DFT results

r2SCAN gives Hf2TiPd2Cu2As4 in Pm a Ti spin moment magnitude (with SOC) of 0.40 μ_B.
r2SCAN+U+rVV10 predicts that Cs2MnI2Cl2 in C2/m has a Mn spin moment magnitude (with SOC) of 4.36 μ_B.
r2SCAN gives Sr3CaPu2N6 in C2/m a Pu spin moment magnitude (with SOC) of 2.66 μ_B and a total spin moment M_spin with spin–orbit coupling (SOC) of 5.70 μB per formula unit.
r2SCAN+U predicts that RbPu2F8 in C2/m has a Pu spin moment magnitude (with SOC) of 3.86 μ_B and a total spin moment M_spin with spin–orbit coupling (SOC) of 8.68 μB per formula unit.